Computed values

Calculations on the band of the Si-O stretch of OH bonded to Si (mixed with the motion of the slab's own bonds; bend of OH bonded to Si; the higher in wavenumber of 2 such; 5 modes per cell) at the reacting site before the step Sn-O-H* + HfCl4 → Sn-O-HfCl3* + HCl (earlier: SnCl4 binds at O-H and loses Cl as HCl, then H2O replaces the grafted group's Cl with OH, releasing HCl (three times)) on Q³ α-cristobalite SiO2(101) surface (4.9 SiOH nm⁻²) (1.6 nm² cell) with rev-vdW-DF2 (remark: not checked against measurements) yield an IR intensity per cell from the dynamic dipole normal to the surface of 140 km/mol.